Calculated properties

| compound | space group | case | method | remark | result |
|---|---|---|---|---|---|
| Zn3SnHg2S6 | P1, no. 1 | -2.4% uniaxial strain along [100] | PET-OMAD-S (machine-learned potential) | - | E_strained − E_unstrained 1.833 meV atom⁻¹; uniaxial stress σ (positive in tension) -0.991 GPa |
| Rb2SnPbAsBi | P3m1 | P3m1 order with 0% unlike pairs | GW (G0W0@r2SCAN) | - | computed bandgap 0.4 eV |
| Co4Cu3 | R-3m, no. 166 | - | SevenNet-l3i5 (machine-learned potential) | - | bulk modulus B 208 GPa |
| Hg8S6TeSe | Pm | - | r2SCAN | doubtful: two programs disagree under PBEsol | formation energy per atom -0.2 eV atom⁻¹ |
| Ge7S2SeTe4 | R3m | +1.6% biaxial strain in the (0001) plane | PBEsol | - | harmonic mean of the directional hole effective masses 0.096 m_0; E_strained − E_unstrained 3.842 meV atom⁻¹; average in-plane stress (tensile positive) 1.660 GPa |
| As4SeS2 | R-3m, no. 166 | - | LDA | doubtful: it includes the strain energy of another functional's geometry | formation energy per atom -0.1 eV atom⁻¹ |
| Pt2ZrTeSe5 | Cm, no. 8 | - | HSE06 | doubtful: it relaxed to a cell whose proportions differ from the given one's by over 8% | electron band mass 0.52 m_0 |
| Co2B (dicobalt boride) | I4/mcm, no. 140 | +1.2% biaxial strain in the (001) plane | PBEsol+DMFT | - | largest long-lived d-shell local moment in the paramagnetic state 0.442 μ_B; max. instantaneous d moment 1.489 μ_B; quasiparticle mass enhancement 1.761 |
| 1T-platinum ditelluride | - | -1% biaxial strain in the (0001) plane | HSE12s | - | DOS within ~0.2 eV of EF 0.306 states/eV per atom; mean Fermi speed 5.040 10⁵ m/s |
| TiSi (titanium monosilicide) | P213, no. 198 | on the lattice of MnSi | PBEsol | - | DOS within ~0.2 eV of EF 0.689 states/eV per atom |
| RhIn3 | Pnma, no. 62 | at 4 GPa | r2SCAN | - | DOS within ~0.4 eV of EF 0.376 states/eV per atom; enthalpy relative to the P42/mnm phase -13.45 meV atom⁻¹ |
| AgInSeTe | R3m, no. 160 | +1.2% biaxial strain in the (0001) plane | PBEsol | - | cell volume per atom 31 Å3/atom |
| RbK2Cu3P2 | R-3m | +2.25% uniaxial strain along [11-20], other dimensions held | PET-OMat-S+D3(BJ) (machine-learned potential) | - | E_strained − E_unstrained 1.786 meV atom⁻¹; uniaxial stress σ (positive in tension) 1.079 GPa |
| Ni3AuSn2Sb | Cm, no. 8 | - | PBEsol | - | frequency of the lowest Γ-point optical mode (negative values denote imaginary frequencies) 70.07 cm^-1 |
| YAuSnS3 | Cmcm | - | PBEsol | - | cell volume per atom 23 Å3/atom |
| Fe3Co2Al3 | R3m, no. 160 | at 12 GPa | MACE-MPA-0 (machine-learned potential) | - | cell volume per atom 11 Å3/atom |
| Co5NiO8 | F-43m, no. 216 | - | PBEsol | doubtful: the cell isn't fully relaxed | DOS within ~0.4 eV of EF 0.610 states/eV per atom; spin polarization near the Fermi level -49.67 %; largest atomic spin magnetic moment 2.287 μ_B |
| HgGa4As4S | R3m, no. 160 | - | r2SCAN | - | cell volume per atom 23 Å3/atom |
| ZnNi3S4 | P-43m | - | WC | - | DOS within ~0.2 eV of EF 0.887 states/eV per atom; G_VRH 24.75 GPa; Hill Young's modulus EH 64.66 GPa; second-order elastic constant C11 92.24 GPa; second-order elastic constant C12 37.22 GPa; second-order elastic constant C44 23.07 GPa |
| rhombohedral lanthanum gallate | R-3c, no. 167 | +5.4% shear strain between [0001] and [1-100] | PET-MAD-S 1.6 (machine-learned potential) | - | E_strained − E_unstrained 7.901 meV atom⁻¹; shearing stress 4.190 GPa |
| CCl3F3Ge | C2/m, no. 12 | +1% uniaxial strain along [100] | HSE06+D3 | - | cell volume per atom 23 Å3/atom |
| In2Ga5Bi7 | R3m, no. 160 | - | r2SCAN | - | formation energy per atom 0.0 eV atom⁻¹ |
| SiH8 | I-4m2, no. 119 | at 0.5 GPa | r2SCAN+D3(BJ) | - | frequency of the lowest Γ-point optical mode (negative values denote imaginary frequencies) 62.96 cm^-1 |
| Al2NP | Pmma | - | HSEsol | doubtful: the cells may differ in a second way, such as a distortion that only some of them made, so their differences needn't come from the stated change | computed bandgap 1.0 eV |